Formula & Space group & System & Method & Vacuum work function [eV] \\
\hline
CaPt6B2 & P6/mmm & (10-11) surface, 14.4 Å film & SG4 & 4.92 \\